Ti3Ga (P63/mmc), on the lattice of Ti3Sn | DFT (r2SCAN) (remark: doubtful) | density of states within about 0.2 eV of the Fermi level: 0.729 states/eV per atom